DFT results

| Crystal | Symmetry | Case | Functional | Density of states within about 0.2 eV of the Fermi level [states/eV per atom] |
|---|---|---|---|---|
| Ni2AgSn | Ama2, No. 40 | under 8 GPa pressure | TM | 0.601 |